DFT results

formula  space group  functional  remark  result
skutterudite CoAs3  Im-3  HSE06 hybrid DFT  without LO-TO splitting  top optical phonon 340 cm-1
tetragonal Na3SbS4  P-421c  HSE06 hybrid DFT  -  highest phonon at Γ with LO-TO splitting 412 cm⁻¹
tetragonal TlInSe2  I4/mcm, #140  optB86b-vdW  -  energy of formation -0.5 eV/atom
cubic SiP2O7  Pa-3, #205  rVV10  -  energy of formation -2.3 eV/atom